* amorphous InGaZnO4, In atom (with a share of the trapped electrons; neighbours O at 2.07 and 2.19 Å; nearest metal Zn at 2.67 Å; 1.97 Å from the defect) at an O vacancy holding one H (charge -1; as H on metal; the missing O was bonded to 3 In and 1 Zn; nearest metals Zn at 1.6 Å, In at 2.0 Å, In at 2.3 Å, In at 2.5 Å and Ga at 3.6 Å): LAK on r2SCAN geometries (remark: such values missed their lab check, which had only other elements; a learned potential made the glass; metals trap two of the electrons, and in HSE06 such forms are almost never as stable as charge +1; the sign means little, as η is near 1) C_Q(¹¹⁵In) 526 MHz, EFG asymmetry parameter η 0.97